{"formula": "YCo2Ge2", "sg": "I4/mmm", "case": "(001) facet, outermost layer half a layer of Y, subsurface Ge", "xc": "r2SCAN meta-GGA", "outer atoms move out from slab middle (Y) [Å]": -0.44}
{"formula": "KMgP", "sg": "P4/nmm", "case": "(101) facet, outermost layer K, subsurface Mg", "xc": "r2SCAN meta-GGA", "outer atoms move out from slab middle (K) [Å]": -0.05}
{"formula": "Dy2MgGe2", "sg": "P4/mbm", "case": "(100) facet, outermost layer half a layer of Mg, subsurface Ge", "xc": "r2SCAN meta-GGA", "outer atoms move out from slab middle (Mg) [Å]": -0.09}
{"formula": "CuBe2GaSe4", "sg": "I-42m", "case": "(101) facet, outermost layer half a layer of Cu, subsurface Se", "xc": "r2SCAN meta-GGA", "outer atoms move out from slab middle (Cu) [Å]": -0.71}
{"formula": "Sc4AsSe4", "sg": "I4/m", "case": "(110) facet, outermost layer Se, subsurface Sc and Se", "xc": "r2SCAN meta-GGA", "outer atoms move out from slab middle (Se) [Å]": 0.37}
{"formula": "Ba2Sr3Sb4", "sg": "P2_1/c", "case": "(010) facet, outermost layer Ba, subsurface Sr", "xc": "r2SCAN+rVV10", "outer atoms move out from slab middle (Ba) [Å]": -0.22}
{"formula": "TmRh3C", "sg": "Pm-3m", "case": "(110) facet, outermost layer half a layer of Rh, subsurface TmRhC", "xc": "r2SCAN meta-GGA", "outer atoms move out from slab middle (Rh) [Å]": -0.21}
{"formula": "LaV2Al20", "sg": "Fd-3m", "case": "(110) facet, outermost layer half a layer of VAl, subsurface 2 Al", "xc": "r2SCAN meta-GGA", "outer atoms move out from slab middle (V) [Å]": -0.17, "outer atoms move out from slab middle (Al) [Å]": -0.29}
{"formula": "wurtzite-stannite Cu2CdSiSe4", "case": "(110) facet, outermost layer CdSe, subsurface CuSe", "xc": "r2SCAN meta-GGA", "outer atoms move out from slab middle (Cd) [Å]": -0.75, "outer atoms move out from slab middle (Se) [Å]": 0.06}
{"formula": "α-PbO", "sg": "P4/nmm", "case": "(001) surface, ending in Pb over 2 O", "xc": "r2SCAN+rVV10", "outer atoms move out from slab middle (Pb) [Å]": 0.03}
{"formula": "Dy2O2(CN2)", "sg": "P-3m1", "case": "(01-11) surface, ending in O over N", "xc": "r2SCAN meta-GGA", "outer atoms move out from slab middle (O) [Å]": -0.04}
{"formula": "rock salt YBi", "case": "(110) facet, outermost layer YBi, subsurface YBi", "xc": "r2SCAN+rVV10", "outer atoms move out from slab middle (Y) [Å]": -0.23, "outer atoms move out from slab middle (Bi) [Å]": 0.22}
{"formula": "BaSeO4", "sg": "Pnma", "case": "(001) surface, ending in O over O and Ba", "xc": "r2SCAN meta-GGA", "outer atoms move out from slab middle (O) [Å]": -0.05}
{"formula": "Y2Ti2O7", "sg": "C2/m", "case": "(010) facet, outermost layer Y, subsurface 2 O", "xc": "r2SCAN meta-GGA", "outer atoms move out from slab middle (Y) [Å]": -0.24}
{"formula": "hexagonal Y2O3", "sg": "P-3m1", "case": "(10-11) facet, outermost layer half a layer of O, subsurface Y", "xc": "r2SCAN meta-GGA", "outer atoms move out from slab middle (O) [Å]": -0.55}
{"formula": "Pd2Te3", "sg": "P-3m1", "case": "(10-11) facet, outermost layer half a layer of Pd, subsurface Te, Te, Pd and Te", "xc": "r2SCAN+rVV10", "outer atoms move out from slab middle (Pd) [Å]": -0.39}
{"formula": "phenakite-type Li2BeF4", "case": "(10-11) facet, outermost layer Be, subsurface Li", "xc": "r2SCAN meta-GGA", "outer atoms move out from slab middle (Be) [Å]": -1.51}
{"formula": "BiScO3", "sg": "C2/m", "case": "(010) facet, outermost layer BiScO3, subsurface BiScO3", "xc": "r2SCAN meta-GGA", "outer atoms move out from slab middle (Bi) [Å]": -0.10, "outer atoms move out from slab middle (Sc) [Å]": -0.16}
{"formula": "BaSc2Bi2S", "sg": "P4/mmm", "case": "(101) facet, outermost layer half a layer of ScS, subsurface Bi", "xc": "r2SCAN+rVV10", "outer atoms move out from slab middle (Sc) [Å]": -0.32, "outer atoms move out from slab middle (S) [Å]": -0.05}
{"formula": "RbMnP2O7", "sg": "P21/c", "case": "(001) surface, ending in half a plane of O over O, Rb, P, PO, O, Mn2O6, O, PO, P, Rb, O and 2 O", "xc": "r2SCAN+U", "outer atoms move out from slab middle (O) [Å]": -0.04}
{"formula": "La2PS", "sg": "P4/mmm", "case": "(100) facet, outermost layer half a layer of LaS, subsurface LaP", "xc": "r2SCAN+rVV10", "outer atoms move out from slab middle (La) [Å]": -0.23, "outer atoms move out from slab middle (S) [Å]": -0.08}
{"formula": "Nd3Si2S8Br", "sg": "C2/c", "case": "(110) facet, outermost layer half a layer of Br, subsurface Nd", "xc": "r2SCAN meta-GGA", "outer atoms move out from slab middle (Br) [Å]": 0.44}
{"formula": "AuSeO3", "sg": "P-1", "case": "(010) facet, outermost layer Se, subsurface O", "xc": "r2SCAN+rVV10", "outer atoms move out from slab middle (Se) [Å]": -0.08}
{"formula": "tetragonal Fe2B", "case": "(101) facet, outermost layer Fe, subsurface B", "xc": "r2SCAN meta-GGA", "outer atoms move out from slab middle (Fe) [Å]": -0.05}
{"formula": "ScWN3", "sg": "R3c", "case": "(11-20) facet, outermost layer half a layer of N, subsurface half a layer of N and N", "xc": "r2SCAN meta-GGA", "outer atoms move out from slab middle (N) [Å]": -0.55}
{"formula": "BaIn2", "sg": "Imma", "case": "(011) facet, outermost layer Ba, subsurface In", "xc": "r2SCAN meta-GGA", "outer atoms move out from slab middle (Ba) [Å]": 0.09}
{"formula": "orthorhombic Y2W3O12", "case": "(010) facet, outermost layer 2 O, subsurface 2 O, W and 2 W", "xc": "r2SCAN meta-GGA", "outer atoms move out from slab middle (O) [Å]": -0.05}
{"formula": "LaNiSi2", "sg": "Cmcm", "case": "(110) facet, outermost layer La, subsurface Si", "xc": "r2SCAN meta-GGA", "outer atoms move out from slab middle (La) [Å]": -0.11}
{"formula": "antiperovskite Sr3BiN", "case": "(210) facet, outermost layer half a layer of SrBi, subsurface Sr2N", "xc": "r2SCAN+rVV10", "outer atoms move out from slab middle (Sr) [Å]": -0.29, "outer atoms move out from slab middle (Bi) [Å]": -0.22}
{"formula": "SrP2O6", "sg": "P21/c", "case": "(001) surface, ending in Sr over O", "xc": "r2SCAN meta-GGA", "outer atoms move out from slab middle (Sr) [Å]": -0.49}
{"formula": "Ca2MgPt2", "sg": "Immm", "case": "(011) facet, outermost layer half a layer of Mg, subsurface Pt", "xc": "r2SCAN meta-GGA", "outer atoms move out from slab middle (Mg) [Å]": 0.04}
{"formula": "SrCaPt", "sg": "Pnma", "case": "(100) surface, ending in Sr over Ca", "xc": "r2SCAN meta-GGA", "outer atoms move out from slab middle (Sr) [Å]": -0.15}